{"compound": "Pd3S", "space_group": "Cmcm", "method": "r2SCAN", "principal plasma energy ratio ħω_p,mid/ħω_p,max": 0.66, "solar absorptivity of a planar surface [%]": 45, "luminous transmittance in daylight (10 nm film) [%]": 39, "LSPR quality factor −ε′/ε″ (λ = 633 nm)": 0.44, "reflectance at 633 nm [%]": 58, "reflectance difference between polarizations at 633 nm [points]": 16}